When tetragonal Ta-Ni-Zn compound TaNi3Zn2 [P4/mmm, no. 123] is calculated with r²SCAN, the EFG V_zz (Ta) is -4.36 ×10²¹ V/m², the tantalum electric field gradient (EFG) asymmetry parameter is 0.00, the magnitude of C_Q(Ta) is 334 MHz, the highest Ta NQR frequency is 71.7 MHz, the EFG V_zz (Zn) is -0.09 ×10²¹ V/m² and the zinc electric field gradient (EFG) asymmetry parameter is 0.00.

When Ca2NiGe3 [Fmmm] is calculated with r²SCAN, the real part of the dielectric constant at a wavelength of 633 nm is 5.5 and the imaginary part of the dielectric function at 633 nm is 13.

We ran r2SCAN+rVV10 on Mg2Cd2Te3Se [C2] and found that its 46 component of the elastic stiffness tensor in Voigt notation is -0.1 GPa.

When CaCo2AsP [I4mm] is calculated with r²SCAN, the optical absorption per unit volume of a small spherical particle in water between 400 and 700 nm is 21 μm²/μm³ and the optical absorption per unit volume of a small spherical particle in water between 700 and 1350 nm is 7.4 μm²/μm³.